Computed values

Formula & Symmetry & Method & Result \\
\hline
Hf2VC3 & P2/m & DFT (PBEsol) & D(E) averaged from about 0.4 eV below to about 0.4 eV above E$_{F}$ 0.341 states/eV per atom \\
Co6TiSiGe5 & P6mm & DFT (r2SCAN) & D(E) averaged from about 0.4 eV below to about 0.4 eV above E$_{F}$ 0.650 states/eV per atom; spin polarisation near the Fermi level -15.00 %; largest local spin magnetic moment μ$_{spin}$ 1.061 Bohr magnetons \\